N1 Sc2 in R3̄m by r²SCAN → majority-minus-minority spin polarisation of the current 0.00 %, minimum plasma energy ħω_p over all directions 2.05 eV, maximum plasma frequency over all directions 4.08 eV, resistivity × mean free path (ρλ) 13.2 10⁻¹⁶ Ω m², (ρλ)_min (best transport axis) 9.9 10⁻¹⁶ Ω m², (ρλ)_max (worst axis) 39.5 10⁻¹⁶ Ω m²